Computed values

r2SCAN-L predicts that Sc3Bi2 in R-3m has a density of states within about 0.2 eV of the Fermi level of 1.108 states/eV per atom. HSE06 predicts that Nb4C2SnS in P-6m2 has a volume of 14.6 Å³ per atom. PBEsol gives Nb8Ta3W in C2/m a density of 11.72 g/cm³, a mean distance to the nearest neighbour of 2.807 Å, a lattice constant a of 9.222 Å, a lattice constant b of 9.211 Å, a lattice constant c of 5.426 Å and a β of the conventional cell of 115.4 °. SCAN gives Si7C in Pmm2, orthorhombic (-1.2% [010] uniaxial strain) an energy relative to the unstrained cell of 1.740 meV/atom and a uniaxial stress, positive in tension of -2.682 GPa. HSE06 predicts that Zr3Pb4O10 in I4/mmm, tetragonal has a volume of 14.8 Å³ per atom. r²SCAN predicts that Li3TaSe4 in P-43m (on the lattice of Li3VSe4) has a calculated smallest direct gap of 3.201 eV. r²SCAN gives marcasite FeS2 in Pnnm, orthorhombic a calculated band gap of 1.30 eV. PBEsol gives Ca2Bi3 in Immm (remark: without LO-TO splitting) a highest zone-center phonon of 176 cm⁻¹.